Crystal & Symmetry & System & Functional & Near-Fermi-level density of states (DOS, window half-width ≈ 0.2 eV) [states/eV per atom] \\
\hline
L21 AlRu$_2$Ti & - & (110) slab, 8.5 Å thick layer & GGA-PBEsol & 0.698 \\
rhombohedral Mo$_2$WNb$_2$ & No. 166 & (0001) slab, 4.6 Å thick layer & r²SCAN & 1.076 \\
orthorhombic copper germanium selenide & - & - & GGA-PBEsol & 0.149 \\
GaPt & - & thin (110)-oriented layer, around 10 angstroms thick, outermost gallium swapped out for germanium & GGA-PBE & 0.390 \\